{"formula": "zinc-blende GaAs", "sg": "F-43m", "case": "Be on Ga's site next to interstitial H, charge 0, atom: As with 1 H at 1.53 Å and 3 Ga at 2.46 to 2.47 Å, 1.5 Å from the defect", "xc": "r2SCAN meta-GGA", "Bader charge of As (ground state) [e]": -0.22, "change in the Bader charge of As (from the perfect crystal) [e]": 0.45}